gas-phase reaction PH2(NCO) → PH + HNCO by transition-state theory on r2SCAN-D4//PBE0-D3(BJ) (remark: not checked against measurements; the products need a change of spin) → log10 of the high-pressure-limit unimolecular rate constant k∞ in s⁻¹ at 200 °C -14.8, log10 of the high-pressure-limit unimolecular rate constant k∞ in s⁻¹ at 300 °C -9.8, log10 of the high-pressure-limit unimolecular rate constant k∞ in s⁻¹ at 400 °C -6.3
gas-phase reaction InH2(OEt) → InH + EtOH by transition-state theory on ωB97M-V//PBE0-D3(BJ) (remark: not checked against measurements) → log10 of the high-pressure-limit unimolecular rate constant k∞ in s⁻¹ at 200 °C -7.7, log10 of the high-pressure-limit unimolecular rate constant k∞ in s⁻¹ at 300 °C -4.0, log10 of the high-pressure-limit unimolecular rate constant k∞ in s⁻¹ at 400 °C -1.5
the gas-phase reaction TaF4(NiPr2) → TaF4(NHiPr) + propene by transition-state theory on ωB97M(2)//PBE0-D3(BJ) (remark: not checked against measurements) → log10 of the high-pressure-limit unimolecular rate constant k∞ in s⁻¹ at 200 °C -13.4, log10 of the high-pressure-limit unimolecular rate constant k∞ in s⁻¹ at 300 °C -8.6, log10 of the high-pressure-limit unimolecular rate constant k∞ in s⁻¹ at 400 °C -5.3
gas-phase reaction IrHCl2 → IrCl + HCl by transition-state theory on ωB97M(2)//PBE0-D3(BJ) (remark: not checked against measurements; the saddle lies below the separated products; spin-orbit coupling is treated only roughly) → log10 of the high-pressure-limit unimolecular rate constant k∞ in s⁻¹ at 200 °C -10.5, log10 of the high-pressure-limit unimolecular rate constant k∞ in s⁻¹ at 300 °C -5.9, log10 of the high-pressure-limit unimolecular rate constant k∞ in s⁻¹ at 400 °C -2.6
gas-phase reaction InH2(SiH3) → InH + SiH4 by transition-state theory on ωB97M-V//PBE0-D3(BJ) (remark: not checked against measurements) → log10 of the high-pressure-limit unimolecular rate constant k∞ in s⁻¹ at 200 °C -4.6, log10 of the high-pressure-limit unimolecular rate constant k∞ in s⁻¹ at 300 °C -1.7, log10 of the high-pressure-limit unimolecular rate constant k∞ in s⁻¹ at 400 °C 0.3
gas-phase reaction Zn(vinyl)2 → ZnH(vinyl) + C2H2 by transition-state theory on CCSD(T)//PBE0-D3(BJ) (remark: not checked against measurements) → log10 of the high-pressure-limit unimolecular rate constant k∞ in s⁻¹ at 200 °C -13.3, log10 of the high-pressure-limit unimolecular rate constant k∞ in s⁻¹ at 300 °C -8.7, log10 of the high-pressure-limit unimolecular rate constant k∞ in s⁻¹ at 400 °C -5.4
gas-phase reaction InH2(NEt2) → InH + HNEt2 by transition-state theory on CCSD(T)//PBE0-D3(BJ) (remark: not checked against measurements) → log10 of the high-pressure-limit unimolecular rate constant k∞ in s⁻¹ at 200 °C -7.3, log10 of the high-pressure-limit unimolecular rate constant k∞ in s⁻¹ at 300 °C -3.7, log10 of the high-pressure-limit unimolecular rate constant k∞ in s⁻¹ at 400 °C -1.2
gas-phase reaction AlMe2Et → AlHMe2 + C2H4 by transition-state theory on PBE0-D3(BJ) (remark: not checked against measurements; the saddle lies below the separated products) → log10 of the high-pressure-limit unimolecular rate constant k∞ in s⁻¹ at 200 °C -2.3, log10 of the high-pressure-limit unimolecular rate constant k∞ in s⁻¹ at 300 °C 0.2, log10 of the high-pressure-limit unimolecular rate constant k∞ in s⁻¹ at 400 °C 2.0